Simulation summary

When TaSi2 on Si(001), with segregated Mg is calculated with DFT-r2SCAN, the interfacial energy is 1.54 J/m^2.
When the V3Rh/AlGaAs2(110) interface is calculated with DFT-r2SCAN, the interfacial energy is 1.02 J/m^2.
We ran DFT-r2SCAN on the ZrRh3/aluminum nitride (0001) interface and found that its interfacial energy is 1.94 J/m^2.
When Cu2Sb on 4H-SiC(0001) is calculated with DFT-r2SCAN, the interfacial energy is 1.69 J/m^2.